PBEsol run on Ni₃Sn₂Sb in Cmcm, (110) face, 11.8 Å film finished: calculated Eg = 0.00 eV
r2SCAN run on Pb₂MgN₆Ge₆O₆ in R3̄ finished: calculated Eg = 3.06 eV
HISS+SOC run on Ga₂AlSb₃ in P6₃mc, (101̄0) face, 7.5 Å film finished: calculated Eg = 1.28 eV
HSE06 run on Au₃Sn₂Sb in C2/c, (110) face, 13.1 Å film finished: calculated Eg = 0.00 eV
HSE06 run on NaMgCuF₆ in P312, (112̄0) face, 7.7 Å film (remark: doubtful: the run may have ended in a false, metastable or unconverged electronic or spin state) finished: calculated Eg = 2.77 eV
r2SCAN+rVV10 run on TaCrN in P31m finished: calculated Eg = 0.00 eV
HSE03 run on La₈CuSn₂ in P1̄ finished: calculated Eg = 0.00 eV
PBEsol+DMFT run on Hf2Ti2VSe10 in C2/m finished: calculated Eg = 0.00 eV
r2SCAN run on scheelite-type caesium pertechnetate, (001) face, 3.5 Å film finished: calculated Eg = 4.27 eV
HISS run on Cu₂TeBr₆ in R3̄, 2D sheet, 2 layers finished: calculated Eg = 2.91 eV
PBEsol run on In₃GaTe₄ in R3̄m, (112̄0) face, 10.7 Å film finished: calculated Eg = 0.00 eV
LDA run on Ba₂In₃Bi₂, (100) surface slab, about 12 Å thick (on the ordered crystal's own axes), with Sb for the outermost Bi finished: calculated Eg = 0.00 eV
HSE06 run on ScSb in P63/mmc, (11-20) surface, 4.1 Å film finished: calculated Eg = 1.40 eV
HSE06 run on Y2Ni2Te in P-6m2 finished: calculated Eg = 0.00 eV
HSE06 run on cadmium(II) sulfide (CdS) in R3m finished: calculated Eg = 2.16 eV [experimental value: CdS (P63mc): band gap 2.42 eV (bulk)]
r2SCAN run on Mg13Mn in C2/m, (100) surface, 12.3 Å film (remark: not the ground state) finished: calculated Eg = 0.00 eV
HISS+SOC run on ScTaCo₂Bi₂ in Pmn2₁ finished: calculated Eg = 0.96 eV
DD-r2SCANH run on NaO in P42/mnm finished: calculated Eg = 6.60 eV
HSE06@PBE run on BiSb₃Se₄Te₂ in Cm finished: calculated Eg = 0.86 eV
PBEsol run on Ce₃YRh₄P₄ in C2 finished: calculated Eg = 0.00 eV
HSE06 run on Ag₂PbMnCl₆ in R3̄ finished: calculated Eg = 4.08 eV
HSE06 run on Pb₂ZnSnTe₄ in P4/mmm finished: calculated Eg = 0.00 eV
r2SCAN+rVV10 run on MgRuCoSi in F4̄3m, (110) face, 6.2 Å film finished: calculated Eg = 0.00 eV
HSE06 run on W₂MoCo₃ in Pmm2, (110) face, 4.3 Å film finished: calculated Eg = 0.00 eV